Calculated properties

SevenNet-l3i5 (machine-learned potential) gives MgIn2HfO6 (R3) (-4.5% uniaxial strain along [11-20], other dimensions held) a lowest optical phonon at the zone centre (negative if imaginary) of 121.8 cm⁻¹.
rVV10 predicts that SnPb2O4 (P1) has a lowest optical phonon at the zone centre (negative if imaginary) of 49.83 cm⁻¹.
GGA-PBEsol predicts that Y3Ru2Pt (P4/mmm) has a lowest optical phonon at the zone centre (negative if imaginary) of 65.20 cm⁻¹, a resistivity from phonons at 300 K (in the basal plane) of 8.593 μΩ cm, a resistivity from phonons at 300 K (along c) of 5.304 μΩ cm, an electron-phonon coupling constant λ of 0.134 and an electrons' mean free path at 300 K of 23.72 nm.
GGA-PBEsol predicts that Ca4YScS6 (#12) (constrained to the Ca4YScSe6 lattice) has a lowest optical phonon at the zone centre (negative if imaginary) of 104.0 cm⁻¹.
GGA-PBEsol predicts that Cd4SnSSe4 (R3m) (on the lattice of Pb4SnSSe4) has a lowest optical phonon at the zone centre (negative if imaginary) of -40.21 cm⁻¹.
r²SCAN gives NiCu3 (#221) a lowest optical phonon at the zone centre (negative if imaginary) of 183.8 cm⁻¹.
HSE06 predicts that KCuF2 (I-42d) has a lowest optical phonon at the zone centre (negative if imaginary) of -138.8 cm⁻¹.
r²SCAN gives MgSnZn2Te4 (C2/m) (on the lattice of CdSnZn2Te4) a lowest optical phonon at the zone centre (negative if imaginary) of 19.77 cm⁻¹.
GGA-PBEsol gives K3ClBr2 (#164) a lowest optical phonon at the zone centre (negative if imaginary) of 56.51 cm⁻¹, a mean electronic relative permittivity of 2.546, a long-wavelength refractive index (mean over directions) of 1.596 and a birefringence (extraordinary less ordinary index) of -0.003.
MACE-MPA-0 (machine-learned potential) predicts that MgZn2In2Se6 (#1) ((100) plane strained biaxially by -1%) has a lowest optical phonon at the zone centre (negative if imaginary) of 44.59 cm⁻¹.
GGA-PBEsol gives BaAlSiF (P4/nmm) a lowest optical phonon at the zone centre (negative if imaginary) of 82.11 cm⁻¹.
LDA gives titanium trisulphide (TiS3) (#63) a lowest optical phonon at the zone centre (negative if imaginary) of 56.04 cm⁻¹.
GGA-PBEsol predicts that Cu3Sn (P63/mmc) (+1% biaxial strain in the (0001) plane) has a lowest optical phonon at the zone centre (negative if imaginary) of 81.00 cm⁻¹.
r2SCAN+rVV10 predicts that ScGe2InSe5 (#156) has a lowest optical phonon at the zone centre (negative if imaginary) of 26.11 cm⁻¹.
r²SCAN gives Ra2TlTaO6 (#225) a lowest optical phonon at the zone centre (negative if imaginary) of 86.49 cm⁻¹, a mean electronic relative permittivity of 5.014, a long-wavelength refractive index (mean over directions) of 2.239 and a birefringence (extraordinary less ordinary index) of 0.000.
GGA-PBEsol gives Cd6HgSe3Te4 (#160) a lowest optical phonon at the zone centre (negative if imaginary) of 15.14 cm⁻¹.